DFT results

orthorhombic Au3PTe4 [Pmn2_1, No. 31] / HSE06 hybrid DFT (remark: without spin-orbit coupling) / theoretical band gap Eg: 0.00 eV
rhombohedral Tl2BaO2 [R-3m, No. 166] / AFQMC on cohesion (with the RPA's size correction) / auxiliary-field QMC cohesive energy E_coh: 3.88 eV per atom / correlation fraction of the cohesive energy (E_coh^corr/E_coh): 51.9 %
rhombohedral Rb2Mg3H8 [R-3m, No. 166] / HSE06 hybrid DFT / theoretical smallest direct band-gap energy Eg,dir: 4.54 eV
tetragonal MnCo2Ga4(101) [P4/mmm, No. 123] / r2SCAN meta-GGA / surface formation energy: 1.50 J m⁻²